Simulation summary

RPBE gives interstitial N at the metastable form of the coincidence interface of Al3Sc(111) with N-terminated wurtzite AlN(000-1) (one solute atom per 1.16 nm², matched at 4:13 surface cells, rotated by 13.9°, AlN strained by 3.2% and 3.2%) (remark: not checked against measurements; an idealized interface, with no sites tried inside the AlN; the clean interface may be only metastable) a segregation energy from an interstitial site in bulk Al3Sc (negative if bound) (most stable site) of -1.83 eV.
RPBE predicts that interstitial C at the coincidence interface of Al3Sc(111) with N-terminated TiN(111) (one solute atom per 0.87 nm², matched at 1:4 surface cells, rotated by 0°, TiN strained by -3.4% and -3.4%) (remark: not checked against measurements; an idealized interface, with no sites tried inside the TiN) has a segregation energy from an interstitial site in bulk Al3Sc (negative if bound) (most stable site) of 0.11 eV.
r2SCAN meta-GGA predicts that interstitial C at the coincidence interface of Al3Sc(111) with Ru(0001) (one solute atom per 0.87 nm², matched at 3:13 surface cells, rotated by 16.1°, Ru strained by 2.7% and 2.7%) (remark: not checked against measurements; an idealized interface, with no sites tried inside the Ru) has a segregation energy from an interstitial site in bulk Al3Sc (negative if bound) (most stable site) of -0.53 eV.
DFT (PBEsol) gives interstitial C at the Σ3 (112)[1-10] symmetric tilt grain boundary in L12 Al3Sc (one solute atom per 1.64 nm²) (remark: not checked against measurements) a segregation energy from an interstitial site in bulk Al3Sc (negative if bound) (most stable site) of -0.71 eV.
r2SCAN meta-GGA gives interstitial C at the coincidence interface of Al3Sc(111) with Si-terminated 3C-SiC(111) (one solute atom per 1.16 nm², matched at 4:13 surface cells, rotated by 13.9°, SiC strained by 4.1% and 4.1%) (remark: not checked against measurements; an idealized interface, with no sites tried inside the SiC) a segregation energy from an interstitial site in bulk Al3Sc (negative if bound) (most stable site) of -0.76 eV.
r2SCAN meta-GGA gives interstitial F at the coincidence interface of Al3Sc(111) with O-terminated α-quartz SiO2(0001) (most stable interstitial site, one solute atom per 0.87 nm², matched at 3:4 surface cells, rotated by 30°, SiO2 strained by 1.7% and 1.7%) (remark: not checked against measurements; an idealized interface, with no sites tried inside the SiO2; the partner has distorted; a lower structure may exist) a segregation energy from an interstitial site in bulk Al3Sc (negative if bound) of -3.63 eV.